Simulation summary

tetragonal WTaTi2N2(110) surface (space group P4mm, tetragonal), t_film = 4.3 Å by PET-MAD-S 1.6 (machine-learned potential) => surface energy γ 1.75 J m-2
tetragonal Cr2Nb2CN(110) surface (space group P4mm, tetragonal), t_film = 4.3 Å by r²SCAN (remark: doubtful) => surface energy γ 2.14 J m-2
trigonal PtSeTe(11-20) surface (space group P3m1, trigonal), t_film = 9.8 Å by PET-OMat-S (machine-learned potential) => surface energy γ 0.79 J m-2
tetragonal Al2Sc3N5(110) surface (space group I4/mmm, tetragonal), t_film = 4.3 Å by PET-MAD-S 1.6+D3(BJ) (machine-learned potential) => surface energy γ 1.56 J m-2